Calculated properties

At the PBEsol+DMFT level, the Hg_Zn defect in MnZnGa₂ (space group P4/mmm) (1 out of 8) shows a largest lasting moment of a d shell in the paramagnet of 3.001 μB and a largest instantaneous moment of a d shell of 3.256 μB.
At the PBEsol+DMFT level, the W_Ti defect (site 2 of 2) in ZrTi₄N₂ (space group R-3m) (1 out of 16) shows a largest lasting moment of a d shell in the paramagnet of 0.170 μB and a largest instantaneous moment of a d shell of 1.571 μB.
At the PBEsol+DMFT level, the Re_Fe defect in Fe₃Ge (space group Pm-3m) (with 8.33% rhenium) shows a largest lasting moment of a d shell in the paramagnet of 1.728 μB and a largest instantaneous moment of a d shell of 2.275 μB.
At the PBEsol+DMFT level, the (11-20) HfTiN₂ surface (space group R-3m) (4.6 Å thick film) shows a largest lasting moment of a d shell in the paramagnet of 0.183 μB, a largest instantaneous moment of a d shell of 1.474 μB and a mass enhancement of the quasiparticles of 1.129.